| Formula | Case | Method | Remark | Result |
|---|---|---|---|---|
| gas-phase reaction Ir(EtCp)(C2H4)2 + NH3 → Ir(NH2)(C2H4)2 + EtCpH | - | transition-state theory on PBE0-D3(BJ) | not checked against measurements; the saddle lies below the separated products; the barrier from the reactants' complex may be much higher | decadic logarithm of the rate per molecule (s⁻¹) at T = 200 °C with 100 Pa of the co-reactant -16.0; decadic logarithm of the rate per molecule (s⁻¹) at T = 300 °C with 100 Pa of the co-reactant -12.9; decadic logarithm of the rate per molecule (s⁻¹) at T = 400 °C with 100 Pa of the co-reactant -10.7 |
| an isolated pair of neutral H and O atoms | lowest electronic state found | scalar-relativistic r2SCAN | - | gap from the lowest to the next electron configuration found with the atoms 0.05 Å apart 0.88 eV |
| Si-C hydrolysis step in acidic wet etching of low-k OSG (modeled by the Si(OH)2F-CH3 cluster) with aqueous H3O⁺ | 3 further explicit waters, etchant at 1 mol/L, associative path | LC-ωPBE-D3(BJ)/SMD//B3LYP-D4 | this method missed its lab check; probably too high, as the hydronium must stay beside the bond | Gibbs energy of activation at 25 °C taken as the largest increase from the reactants or any preceding minimum 192.7 kJ/mol; decadic logarithm of the Eyring–Polanyi rate per bond in s⁻¹ at 25 °C with etchant at 1 mol dm⁻³ -21.0 |
| Mg_Sn point defect in suspended monolayer 1T-SnS2 | - | DFT-HSE06 | such sites, shapes and spins missed their lab check | total magnetic moment (spin only) in charge state +2 0.0 μ_B; nearest-neighbour Mg–S distance in charge state +2 2.44 Å; Bader charge of the Mg atom in charge state +2 1.68 e; total magnetic moment (spin only) in charge state +1 1 μ_B; nearest-neighbour Mg–S distance in charge state +1 2.46 Å; Bader charge of the Mg atom in charge state +1 1.67 e |